Formula & Symmetry & Theory & Volume [Å³/atom] \\
\hline
trigonal Ba₃Sr₂Nb₄O₁₅ & P3m1, no. 156 & r2SCAN meta-GGA & 14.0 \\
Cu2ZnGeS4 & C2 & PET-OMAD-S (machine-learned potential) & 18.2 \\
orthorhombic FeCoNi₃ & Cmcm, no. 63 & EAM (force field) & 11.1 \\
monoclinic La₄CoPd & P2/m, no. 10 & SOGGA & 28.2 \\
monoclinic Zr₂Ni₄AlSb & C2/m, no. 12 & DFT (PBEsol) & 14.9 \\
CaNbIr2Al & F222 & PBEsol+SOC & 18.9 \\
V4Cu3Ni & Fmm2 & r2SCAN meta-GGA & 12.1 \\
tetragonal TiCo₂Al₂ & I4mm, no. 107 & DFT (PBEsol) & 12.5 \\
triclinic Sn₂Ge₂RuP₄ & P1, no. 1 & DFT (PBEsol) & 19.7 \\
cubic TiRuFeAl & F4̄3m, no. 216 & DFT (PBEsol) & 12.9 \\
monoclinic Sc₃GaN₄ & C2/m, no. 12 & DFT (PBEsol) & 10.8 \\
trigonal RhNi₂Te₆ & P3̄1m, no. 162 & PET-OMat-S (machine-learned potential) & 23.8 \\